First-principles data

TiSi$_3$C$_4$ (P3m1) by PBEsol+DMFT → maximum dynamically screened moment of a d shell in the paramagnetic state 0.033 μB, instantaneous d-shell moment (maximum over sites) 1.478 μB
CrIr$_3$ (Pm$\bar{3}$m), (111)-oriented surface, t$_{film}$ = 4.4 Å by PBEsol+DMFT → maximum dynamically screened moment of a d shell in the paramagnetic state 0.987 μB, instantaneous d-shell moment (maximum over sites) 2.346 μB, QP mass enhancement 1.305